Simulation summary

V_O–2H complex near the a-SiO2/a-InGaZnO4 interface in model 2, within non-crystalline SiO2, 1.7 Å from interface no. 1
functional: HSE06
remark: one site in one model; not checked against measurements
binding energy relative to 2 separated H interstitials 5.0 Å deep in amorphous SiO2 (positive for binding), with the Fermi level at the a-InGaZnO4 CBM: 2.54 eV